HSE06 hybrid DFT run on MgZnCdS₃ (#1) finished: calculated band gap = 3.17 eV
rev-vdW-DF2 run on fluorite-type platinum dialuminide (#225), +1.2% uniaxial strain along [111] finished: calculated band gap = 0.00 eV [measured: unstrained PtAl2 (Fm-3m): band gap 0 eV (a metal, no gap)]